First-principles data

Crystal & Space group & Case & Functional & Remark & Mean Fermi velocity [10⁵ m/s] \\
\hline
Au$_{3}$Cd & Pm-3m, #221 & - & r2SCAN+rVV10+SOC & doubtful & 10.97 \\
CaZrCo$_{2}$ & P4/mmm, #123 & at the lattice parameters of CaZrIr$_{2}$ & r²SCAN & doubtful & 3.368 \\